First-principles data

r2SCAN on r2SCAN+rVV10 geometries predicts that a surface N atom (bonded to 5 Ti, and to B of the adsorbate; 0.1 Å above the adsorbate-free surface's top heavy atom) beside intact adsorbed BF3 on bare TiN(100) surface (coverage 0.86 per nm²) has a Bader charge of N (ground state) of -1.99 e and a Bader charge of N (with the core hole, counting its charge) of -1.60 e. r2SCAN on r2SCAN+rVV10 geometries gives an N atom (in C2H6N; bonded to 2 C, and to Si of the surface) of the adsorbed product of the step SiMe3(NMe2) → SiMe3* + NMe2* on clean (0001) surface of β-Si₃N₄ (coverage 0.67 per nm²) (remark: the surface is metastable, as it has a lower form; the product may have lower forms) a Bader charge of N (ground state) of -1.58 e, a Bader charge of N (with the core hole, counting its charge) of -1.34 e and an adsorbate's gain of Bader electrons with the core hole (which overstates the charge transfer) of 0.21. r2SCAN on r2SCAN+rVV10 geometries predicts that an N atom (bonded to 2 C and Ti; one of 4 alike) of gaseous tetrakis(diethylamido)titanium (Ti(NEt2)4) (isolated molecule) has a Bader charge of N (ground state) of -1.26 e, a Bader charge of N (with the core hole, counting its charge) of -1.19 e and a range of the initial-state N 1s shifts over the like atoms (highest less lowest) of 0.10 eV. r²SCAN gives a defect pair of the nitrogen self-interstitial and a germanium atom occupying an aluminum lattice site in wurtzite AlN (space group P6₃mc) (charge -2) a Bader charge of N (one atom 0.9 Å from the defect's centre) of -2.05 e, a Bader charge of N (mean over 2 atoms 2.1 Å from the defect's centre) of -2.16 e, a Bader charge of Al (mean over 2 atoms 2.3 Å from the defect's centre) of 2.43 e, a Bader charge of Al (mean over 2 atoms 2.5 Å from the defect's centre) of 2.43 e, a Bader charge of N (one atom 2.6 Å from the defect's centre) of -2.37 e and a Bader charge of N (one atom 2.7 Å from the defect's centre) of -2.14 e.